DFT results

We ran HSE on the strontium lanthanum yttrium oxide SrLa₂Y₂O₇ (space group P4₂/mnm) and found that its cell volume per atom is 16.0 Å³ per atom.